First-principles data

MgCrO₄ in P2₁/c, #14; PBEsol; me* 4.08 m₀
ordered MgSn₀.₅Ge₀.₅As₂ in I-4, #82; LDA; me* 0.05 m₀
K₂Pb₂S₃ in C2/m, #12; r2SCAN+rVV10; me* 0.79 m₀
RbAgF₂ in R-3m, #166; r2SCAN; me* 1.00 m₀
SrGa4S7 in C2/c; HSE06; me* 0.31 m₀
ordered LiIn₀.₅Ga₀.₅Se₂ in I-4, #82; TASK; me* 0.39 m₀
Al₂SSe₂ in Imm2, #44; mBJ; me* 0.42 m₀
InIBr2 in Cm; rVV10; me* 0.28 m₀
Ga₂Si₂S₃O₃ in P1, #1; HLE16; me* 0.86 m₀
CsRbAu2Cl2F4 in Cm; r2SCAN (remark: doubtful); me* 5.70 m₀
Fr4Au4SeS3 in Imm2; r2SCAN+rVV10; me* 0.36 m₀
SrCoO6Br in P312; LDA+U; me* 1.04 m₀
SrCa3O8 in P2; MS2; me* 1.12 m₀
Ca₂MgSbAs in Cmc2₁, #36; PBEsol; me* 0.31 m₀
ordered ZnS₀.₂₅Se₀.₂₅Te₀.₅ in Cm, #8; N12; me* 0.12 m₀
NiZrF6 in R-3; LDA (remark: doubtful); me* 1.61 m₀
ScSn3C3N in Pm; r2SCAN; me* 0.20 m₀
Rb₂HfCl₂Br₄ in C2/m, #12; mTASK (remark: doubtful); me* 2.10 m₀
Mg2CdZn2O5 in I-4m2; PBEsol; me* 0.21 m₀
ordered AgBr₀.₇₅Cl₀.₂₅ in Amm2, #38; PBEsol; me* 0.21 m₀
ordered In₀.₂Ga₀.₈Sb in I-4, #82; r2SCAN+rVV10; me* 0.02 m₀
Cs₂AgTlCl₄F₂ in I4/mmm, #139; r2SCAN; me* 0.35 m₀
Cd3PBr2Cl in Pm; r2SCAN; me* 0.23 m₀
Sc8S5O7 in C2; r2SCAN; me* 0.97 m₀
ordered MgSnS₀.₅Se₁.₅ in Pmm2, #25; PBEsol; me* 0.22 m₀
RbOsF6 in R-3m; r2SCAN; me* 5.50 m₀
InGaSe2 in P-1; HSE06; me* 0.27 m₀
InGa₃Al₃N₇ in R3m, #160; r2SCAN; me* 0.27 m₀
RbScGeBr₅Cl in P1, #1; PBEsol (remark: doubtful); me* 7.99 m₀
CuAgZnSiS₄ in I-4, #82; PBEsol; me* 0.19 m₀
CdPb₃S₃Se in R3m, #160; BEEF-vdW (remark: doubtful); me* 0.19 m₀
RbBrF2 in R-3m; r2SCAN; me* 1.15 m₀